Computed values

transition-state theory on ωB97M(2)//PBE0-D3(BJ) predicts that the gas-phase reaction GaH2I → GaH + HI (remark: not checked against measurements) has a log10 k∞ (s⁻¹) at 200 °C of -9.6, a log10 k∞ (s⁻¹) at 300 °C of -5.5 and a log10 k∞ (s⁻¹) at 400 °C of -2.6.
transition-state theory on ωB97M-V//PBE0-D3(BJ) predicts that the gas-phase reaction SnH3(OtBu) → SnH3(OH) + Me2C=CH2 (remark: not checked against measurements) has a log10 k∞ (s⁻¹) at 200 °C of -13.2, a log10 k∞ (s⁻¹) at 300 °C of -8.4 and a log10 k∞ (s⁻¹) at 400 °C of -5.1.
transition-state theory on ωB97M(2)//PBE0-D3(BJ) predicts that the gas-phase reaction SiCl3(NEt2) → SiCl3(NHEt) + C2H4 (remark: not checked against measurements) has a log10 k∞ (s⁻¹) at 200 °C of -20.9, a log10 k∞ (s⁻¹) at 300 °C of -14.8 and a log10 k∞ (s⁻¹) at 400 °C of -10.5.
transition-state theory on ωB97M-V//PBE0-D3(BJ) gives the gas-phase reaction SiMe3(NiPr2) → SiMe3(NHiPr) + propene (remark: not checked against measurements) a log10 k∞ (s⁻¹) at 200 °C of -18.0, a log10 k∞ (s⁻¹) at 300 °C of -12.6 and a log10 k∞ (s⁻¹) at 400 °C of -8.7.
transition-state theory on CCSD(T)//PBE0-D3(BJ) gives the gas-phase reaction SiH3(StBu) → SiH2 + tBuSH (remark: not checked against measurements; the saddle lies below the separated products) a log10 k∞ (s⁻¹) at 200 °C of -15.0, a log10 k∞ (s⁻¹) at 300 °C of -10.0 and a log10 k∞ (s⁻¹) at 400 °C of -6.5.
transition-state theory on ωB97M-V//PBE0-D3(BJ) gives the gas-phase reaction BiH2(vinyl) → BiH + C2H4 (remark: not checked against measurements; the products need a change of spin) a log10 k∞ (s⁻¹) at 200 °C of -0.8, a log10 k∞ (s⁻¹) at 300 °C of 1.7 and a log10 k∞ (s⁻¹) at 400 °C of 3.4.
transition-state theory on ωB97M-V//PBE0-D3(BJ) predicts that the gas-phase reaction Si(OMe)3(StBu) → Si(OMe)3(SH) + Me2C=CH2 (remark: not checked against measurements) has a log10 k∞ (s⁻¹) at 200 °C of -9.0, a log10 k∞ (s⁻¹) at 300 °C of -5.0 and a log10 k∞ (s⁻¹) at 400 °C of -2.1.
transition-state theory on ωB97M(2)//PBE0-D3(BJ) gives the gas-phase reaction MoHCl3 → MoCl2 + HCl (remark: not checked against measurements; the products need a change of spin) a log10 k∞ (s⁻¹) at 200 °C of -13.8, a log10 k∞ (s⁻¹) at 300 °C of -8.8 and a log10 k∞ (s⁻¹) at 400 °C of -5.3.
transition-state theory on PBE0-D3(BJ) gives the gas-phase reaction Al(OEt)3 → AlH(OEt)2 + MeCHO (remark: not checked against measurements; the saddle lies below the separated products) a log10 k∞ (s⁻¹) at 200 °C of -4.5, a log10 k∞ (s⁻¹) at 300 °C of -1.3 and a log10 k∞ (s⁻¹) at 400 °C of 1.0.
transition-state theory on CCSD(T)//PBE0-D3(BJ) predicts that the gas-phase reaction GeCl3(NEtMe) → GeCl3(NHMe) + C2H4 (remark: not checked against measurements) has a log10 k∞ (s⁻¹) at 200 °C of -20.0, a log10 k∞ (s⁻¹) at 300 °C of -14.2 and a log10 k∞ (s⁻¹) at 400 °C of -10.0.
transition-state theory on CCSD(T)//PBE0-D3(BJ) gives the gas-phase reaction GeMe3(NHMe) → GeHMe3 + HN=CH2 (remark: not checked against measurements) a log10 k∞ (s⁻¹) at 200 °C of -23.3, a log10 k∞ (s⁻¹) at 300 °C of -17.0 and a log10 k∞ (s⁻¹) at 400 °C of -12.6.
transition-state theory on r2SCAN-D4//PBE0-D3(BJ) predicts that the gas-phase reaction InH3 → InH + H2 (remark: not checked against measurements) has a log10 k∞ (s⁻¹) at 200 °C of -8.7, a log10 k∞ (s⁻¹) at 300 °C of -4.7 and a log10 k∞ (s⁻¹) at 400 °C of -1.9.
transition-state theory on ωB97M-V//PBE0-D3(BJ) predicts that the gas-phase reaction AsH2(SMe) → AsH + MeSH (remark: not checked against measurements; the products need a change of spin) has a log10 k∞ (s⁻¹) at 200 °C of -6.4, a log10 k∞ (s⁻¹) at 300 °C of -2.9 and a log10 k∞ (s⁻¹) at 400 °C of -0.4.
transition-state theory on ωB97M-V//PBE0-D3(BJ) gives the gas-phase reaction SnMe3(OMe) → SnHMe3 + HCHO (remark: not checked against measurements) a log10 k∞ (s⁻¹) at 200 °C of -11.4, a log10 k∞ (s⁻¹) at 300 °C of -7.1 and a log10 k∞ (s⁻¹) at 400 °C of -4.1.
transition-state theory on ωB97M(2)//PBE0-D3(BJ) gives the gas-phase reaction TeEt2 → TeHEt + C2H4 (remark: not checked against measurements) a log10 k∞ (s⁻¹) at 200 °C of -14.6, a log10 k∞ (s⁻¹) at 300 °C of -9.6 and a log10 k∞ (s⁻¹) at 400 °C of -6.1.
transition-state theory on PBE0-D3(BJ) predicts that the gas-phase reaction Mg(NEtMe)2 → MgH(NEtMe) + MeN=CHMe (remark: not checked against measurements; the saddle lies below the separated products) has a log10 k∞ (s⁻¹) at 200 °C of 0.2, a log10 k∞ (s⁻¹) at 300 °C of 2.5 and a log10 k∞ (s⁻¹) at 400 °C of 4.2.
transition-state theory on r2SCAN-D4//PBE0-D3(BJ) predicts that the gas-phase reaction SnCl3(NHiPr) → SnHCl3 + HN=CMe2 (remark: not checked against measurements) has a log10 k∞ (s⁻¹) at 200 °C of -8.1, a log10 k∞ (s⁻¹) at 300 °C of -4.4 and a log10 k∞ (s⁻¹) at 400 °C of -1.7.
transition-state theory on ωB97M-V//PBE0-D3(BJ) gives the gas-phase reaction SiF3(OtBu) → SiF3(OH) + Me2C=CH2 (remark: not checked against measurements) a log10 k∞ (s⁻¹) at 200 °C of -8.2, a log10 k∞ (s⁻¹) at 300 °C of -4.2 and a log10 k∞ (s⁻¹) at 400 °C of -1.5.
transition-state theory on PBE0-D3(BJ) predicts that the gas-phase reaction PH2(OtBu) → PH + tBuOH (remark: not checked against measurements; the products need a change of spin) has a log10 k∞ (s⁻¹) at 200 °C of -14.4, a log10 k∞ (s⁻¹) at 300 °C of -9.4 and a log10 k∞ (s⁻¹) at 400 °C of -6.0.
transition-state theory on CCSD(T)//PBE0-D3(BJ) gives the gas-phase reaction Zr(MeCp)(NMe2)3 → Zr(MeCp)H(NMe2)2 + MeN=CH2 (remark: not checked against measurements; the saddle lies below the separated products) a log10 k∞ (s⁻¹) at 200 °C of -7.5, a log10 k∞ (s⁻¹) at 300 °C of -4.0 and a log10 k∞ (s⁻¹) at 400 °C of -1.5.
transition-state theory on CCSD(T)//PBE0-D3(BJ) gives the gas-phase reaction AlEt2Cl → AlHEtCl + C2H4 (remark: not checked against measurements) a log10 k∞ (s⁻¹) at 200 °C of -3.3, a log10 k∞ (s⁻¹) at 300 °C of -0.4 and a log10 k∞ (s⁻¹) at 400 °C of 1.6.
transition-state theory on CCSD(T)//PBE0-D3(BJ) predicts that the gas-phase reaction AsH2(NHMe) → AsH + MeNH2 (remark: not checked against measurements; the products need a change of spin) has a log10 k∞ (s⁻¹) at 200 °C of -7.6, a log10 k∞ (s⁻¹) at 300 °C of -3.9 and a log10 k∞ (s⁻¹) at 400 °C of -1.3.
transition-state theory on ωB97M-V//PBE0-D3(BJ) predicts that the gas-phase reaction Si(NMe2)3(OEt) → Si(NMe2)3(OH) + C2H4 (remark: not checked against measurements) has a log10 k∞ (s⁻¹) at 200 °C of -16.3, a log10 k∞ (s⁻¹) at 300 °C of -11.0 and a log10 k∞ (s⁻¹) at 400 °C of -7.3.
transition-state theory on ωB97M-V//PBE0-D3(BJ) gives the gas-phase reaction InEt2(hmds) → InHEt(hmds) + C2H4 (hmds: bis(trimethylsilyl)amido) (remark: not checked against measurements) a log10 k∞ (s⁻¹) at 200 °C of -7.2, a log10 k∞ (s⁻¹) at 300 °C of -3.7 and a log10 k∞ (s⁻¹) at 400 °C of -1.2.
transition-state theory on ωB97M-V//PBE0-D3(BJ) predicts that the gas-phase reaction Zr(iPr)Cl3 → ZrHCl3 + propene (remark: not checked against measurements; the saddle lies below the separated products) has a log10 k∞ (s⁻¹) at 200 °C of -0.3, a log10 k∞ (s⁻¹) at 300 °C of 2.0 and a log10 k∞ (s⁻¹) at 400 °C of 3.7.
transition-state theory on ωB97M(2)//PBE0-D3(BJ) gives the gas-phase reaction HfCl3(OtBu) → HfCl3(OH) + Me2C=CH2 (remark: not checked against measurements) a log10 k∞ (s⁻¹) at 200 °C of -9.0, a log10 k∞ (s⁻¹) at 300 °C of -4.9 and a log10 k∞ (s⁻¹) at 400 °C of -2.1.
transition-state theory on ωB97M-V//PBE0-D3(BJ) predicts that the gas-phase reaction In(OEt)3 → InH(OEt)2 + MeCHO (remark: not checked against measurements) has a log10 k∞ (s⁻¹) at 200 °C of -0.9, a log10 k∞ (s⁻¹) at 300 °C of 1.7 and a log10 k∞ (s⁻¹) at 400 °C of 3.4.
transition-state theory on r2SCAN-D4//PBE0-D3(BJ) gives the gas-phase reaction SnMe3(NEtMe) → SnHMe3 + MeN=CHMe (remark: not checked against measurements) a log10 k∞ (s⁻¹) at 200 °C of -11.5, a log10 k∞ (s⁻¹) at 300 °C of -7.2 and a log10 k∞ (s⁻¹) at 400 °C of -4.1.
transition-state theory on CCSD(T)//PBE0-D3(BJ) gives the gas-phase reaction GeMe3(OtBu) → GeMe3(OH) + Me2C=CH2 (remark: not checked against measurements) a log10 k∞ (s⁻¹) at 200 °C of -13.9, a log10 k∞ (s⁻¹) at 300 °C of -9.0 and a log10 k∞ (s⁻¹) at 400 °C of -5.6.
transition-state theory on ωB97M-V//PBE0-D3(BJ) predicts that the gas-phase reaction SnMe3(iPr) → SnHMe3 + propene (remark: not checked against measurements) has a log10 k∞ (s⁻¹) at 200 °C of -23.3, a log10 k∞ (s⁻¹) at 300 °C of -16.9 and a log10 k∞ (s⁻¹) at 400 °C of -12.3.
transition-state theory on r2SCAN-D4//PBE0-D3(BJ) gives the gas-phase reaction SbH2(NiPr2) → SbH3 + iPrN=CMe2 (remark: not checked against measurements) a log10 k∞ (s⁻¹) at 200 °C of -13.2, a log10 k∞ (s⁻¹) at 300 °C of -8.6 and a log10 k∞ (s⁻¹) at 400 °C of -5.3.
transition-state theory on CCSD(T)//PBE0-D3(BJ) predicts that the gas-phase reaction Hf(iPr)(OMe)3 → HfH(OMe)3 + propene (remark: not checked against measurements) has a log10 k∞ (s⁻¹) at 200 °C of -4.2, a log10 k∞ (s⁻¹) at 300 °C of -1.2 and a log10 k∞ (s⁻¹) at 400 °C of 0.9.